First-principles data

| crystal | symmetry | case | theory | theoretical smallest direct gap [eV] |
|---|---|---|---|---|
| Ge₅Si (010) surface | P2₁/m | 8.0 Å film with H-terminated surfaces | optB88-vdW | 1.310 |